First-principles data

crystal	space group	system	theory	remark	E_form [eV]
orthorhombic LiH2SeI	#51	neutral H_{i} center, relative to the pure elements, supercell of 40 atoms	PBEsol+D3(BJ)	doubtful: it includes the strain energy of another functional's geometry	1.18
VNbMo2O10	P4mm	neutral C interstitial, 28-atom cell, from the pure elements	rMS-RPBEl	doubtful: it includes the strain energy of another functional's geometry	4.30
monoclinic Y6BS5	#12	neutral V_{S} center (site 1 of 3), relative to the pure elements, supercell of 36 atoms	r2SCAN+SOC	doubtful: it includes the strain energy of another functional's geometry	4.84
cubic W3Ge	#223	neutral C_{i} center, 32-atom host supercell, W-rich regime	r²SCAN	-	3.83
trigonal InBi2Sb3Te9	#156	neutral Sb_{i} center, relative to the pure elements, supercell of 45 atoms	LDA	doubtful: it includes the strain energy of another functional's geometry	0.86
triclinic Sn5Ge2Si5	#1	neutral V_{Si} center (next to 2 Ge, 1 Si and 1 Sn), relative to the pure elements, supercell of 24 atoms	HSE	doubtful: it includes the strain energy of another functional's geometry	1.53
rhombohedral CuBa	#166	neutral O_{i} center, 28-atom host supercell, Ba-rich regime	MACE-MPA-0 (machine-learned potential)	-	-4.53
cubic Co4VZr	#216	neutral Co_{V} center, relative to the pure elements, supercell of 24 atoms	HSE	doubtful: it includes the strain energy of another functional's geometry	-1.99
rhombohedral TaSr3LiO6	#167	neutral V_{Ta} center, relative to the pure elements, supercell of 44 atoms	MACE-MPA-0 (machine-learned potential)	-	15.27
rhombohedral ordered K0.5Na0.5PbBr3	#146	neutral Br_{Pb} center (site 2 of 2), relative to the pure elements, supercell of 30 atoms	r2SCAN+rVV10	doubtful: it includes the strain energy of another functional's geometry	3.96
hexagonal ZnCaSi	#194	neutral V_{Zn} center, relative to the pure elements, supercell of 54 atoms	GGA-PBEsol	-	1.41
CePdSb2	P4/nmm	neutral Pd-on-Sb antisite (8-fold site), 32-atom cell, from the pure elements	OFR2	doubtful: it includes the strain energy of another functional's geometry	0.57
K2Mo3As3	P-6m2	neutral Mo interstitial, 32-atom cell, from the pure elements	r²SCAN	-	2.45
orthorhombic PtIr5Mo2	#38	neutral Pt_{Ir} center (site 3 of 3), relative to the pure elements, supercell of 32 atoms	SCAN+rVV10	doubtful: it includes the strain energy of another functional's geometry	0.14
tetragonal Ru6NbTa2Ti3	#139	neutral V_{Ta} center, relative to the pure elements, supercell of 24 atoms	HSE	doubtful: it includes the strain energy of another functional's geometry	1.50
SrLa3Al8	Cm	neutral La-on-Al antisite (site 1 of 4), 36-atom cell, from the pure elements	AM05	doubtful: it includes the strain energy of another functional's geometry	1.54
tetragonal In5NP4	#82	neutral V_{In} center (next to 1 N), relative to the pure elements, supercell of 30 atoms	PET-OMat-S (machine-learned potential)	-	2.54
orthorhombic Mo3TiS6Se2	#25	neutral V_{Se} center, relative to the pure elements, supercell of 48 atoms	OFR2	doubtful: it includes the strain energy of another functional's geometry	2.88
tetragonal ordered Hf0.75Ti0.25N	#123	neutral Ti_{Hf} center (site 2 of 2), relative to the pure elements, supercell of 32 atoms	HSE	doubtful: it includes the strain energy of another functional's geometry	0.09
Sr2MgAu4Si3	P-4m2	neutral Mg vacancy, 40-atom cell, from the pure elements	GGA-PBEsol	-	0.95
monoclinic Hf3GeO8	#10	neutral O_{i} center, relative to the pure elements, supercell of 24 atoms	SevenNet-0 (machine-learned potential)	-	1.46
monoclinic ordered In0.375Ga0.5Al0.125Sb	#8	neutral Sb_{In} center (site 1 of 3), relative to the pure elements, supercell of 48 atoms	PET-OMat-S+D3(BJ) (machine-learned potential)	-	1.31
Hf3PtSe8	P-3m1	neutral Se vacancy (site 4 of 4), 36-atom cell, from the pure elements	HSE06+D3(BJ)	doubtful: it includes the strain energy of another functional's geometry	4.42
tetragonal Ag2Au3	#83	neutral V_{Ag} center, 30-atom host supercell, Au-rich regime	SevenNet-l3i5 (machine-learned potential)	-	0.52